Calculated properties

With LDA, we obtain for the (110) surface of Ir3Ni (space group Pmmm) (4.4 Å film) an E_vac − E_F of 5.29 eV.

Calculations on the (010) surface of ScAsTe (space group Pnma) (3.9 Å film) with r²SCAN+SOC yield an E_vac − E_F of 4.85 eV.

Calculations on the (010) InCuY4 surface (space group P21/m) (t_film = 7.0 Å) with LDA yield an E_vac − E_F of 2.19 eV.

Calculations on the (311) L12 InPt3 surface (space group Pm-3m) (t_film = 4.8 Å) with PBEsol yield an E_vac − E_F of 4.90 eV.

Calculations on the (10-10) Al3Zn2NiY3 surface (space group P-62m) (t_film = 18.0 Å) with vdW-DF3-opt2 yield an E_vac − E_F of 3.30 eV.

Calculations on the (100) CuTiZr surface (space group I4mm) (t_film = 9.2 Å) with r2SCAN yield an E_vac − E_F of 3.57 eV.

Calculations on a 2D slab of ReMoS4 (space group Pc) (1L) with TM yield an E_vac − E_F of 4.42 eV.

Calculations on a (100) film of Ta2NbAl2 (about 14 Å thick (on the ordered crystal's own axes)) with PBEsol yield an E_vac − E_F of 4.41 eV.

With SG4, we obtain for the (110) PtW4Ta5 surface (space group P4/mmm) (t_film = 9.1 Å) an E_vac − E_F of 4.69 eV.

With PBEsol, we obtain for a (11-20)-oriented slab of VTa2C2 (thickness t ≈ 9 Å (ordered-cell indices), Ti substitution at the outermost Ta sites) an E_vac − E_F of 3.33 eV.

Calculations on the (101) In5NiRh4 surface (space group P4/mmm) (t_film = 9.2 Å) with LDA yield an E_vac − E_F of 4.31 eV.

With r2SCAN, we obtain for the (11-20) Cu2CaBaSi2 surface (space group P-3m1) (t_film = 4.1 Å) an E_vac − E_F of 3.02 eV.

With LDA, we obtain for the (110) SnNiNb surface (space group F-43m) (t_film = 6.3 Å) an E_vac − E_F of 4.55 eV.

With PBEsol, we obtain for the (10-10) SnPd2Sc surface (space group P63/mmc) (t_film = 3.9 Å) an E_vac − E_F of 4.00 eV.

With r²SCAN+D3(BJ)-ATM, we obtain for the (110) Cu7Rh3 surface (space group C2/m) (t_film = 3.5 Å) an E_vac − E_F of 4.78 eV.

With HSE06, we obtain for the (100) Nb2Ti surface (space group I4/mmm) (t_film = 11.4 Å) an E_vac − E_F of 3.56 eV.

With HSE06, we obtain for the (001) ZnRhMg surface (space group I4/mmm) (t_film = 13.6 Å) an E_vac − E_F of 3.76 eV.

With HSEsol, we obtain for the (11-20) surface of Mg4Ag3Sn (space group R-3m) (4.7 Å film) an E_vac − E_F of 4.00 eV.

Calculations on the (010) NiCu2O3 surface (space group Pmmn) (t_film = 9.3 Å) with LDA (remark: not the ground state; doubtful) yield an E_vac − E_F of 5.12 eV.

Calculations on the (0001) Al3Co surface (space group P63/mmc) (t_film = 7.5 Å) with BEEF-vdW yield an E_vac − E_F of 3.87 eV.

With PBEsol, we obtain for a (110)-oriented slab of AgNbZr2 (roughly 7 angstroms thick) an E_vac − E_F of 4.18 eV.

With SG4, we obtain for a (100) film of Pd8CuIn2 (about 13 Å thick (on the ordered crystal's own axes), with Ga for the outermost In) an E_vac − E_F of 4.64 eV.

With r2SCAN, we obtain for the (110) surface of RhCo2Ni (space group P4mm) (7.2 Å film) an E_vac − E_F of 4.58 eV.

With PBEsol, we obtain for the (010) AgSr4 surface (space group Fdd2) (t_film = 11.3 Å) an E_vac − E_F of 2.55 eV.

Calculations on a (100)-oriented slab of Rh3Ru (approx. thickness 8 Å, Fe instead of the outermost Ru) with PBEsol yield an E_vac − E_F of 5.02 eV.

Calculations on the (100) Ru2V5 surface (space group C2/m) (t_film = 9.3 Å) with HSE06 yield an E_vac − E_F of 3.97 eV.

Calculations on the (100) Ga2PtMgSr surface (space group Imm2) (t_film = 6.5 Å) with rev-vdW-DF2 yield an E_vac − E_F of 3.66 eV.

With HSE06, we obtain for the (001) Al5Fe surface (space group Pmma) (t_film = 20.8 Å) an E_vac − E_F of 4.37 eV.

With HSE06, we obtain for the (010) Mo5Ti3 surface (space group C2/m) (t_film = 6.7 Å) an E_vac − E_F of 4.77 eV.

With r2SCAN, we obtain for a 2D slab of MnTaTe2 (remark: doubtful) an E_vac − E_F of 4.48 eV.

With BEEF-vdW, we obtain for a (11-20)-oriented slab of Zn2YBaGe2 (thickness t ≈ 8 Å (ordered-cell indices), Hg substitution at the outermost Zn sites) an E_vac − E_F of 3.97 eV.

Calculations on the (11-20) WTa2TiN4 surface (space group P3m1) (t_film = 4.3 Å) with PBEsol yield an E_vac − E_F of 4.16 eV.